Task: estimate the PBEsol+D3(BJ) result for tetragonal Sb₂Ga₂O₄SeS (I4mm, tetragonal) (remark: doubtful: the cell and its end members may not have kept one structure).
Answer: energy of mixing from SbGaO2S and SbGaO2Se in the P4mm structure 4.884 meV/atom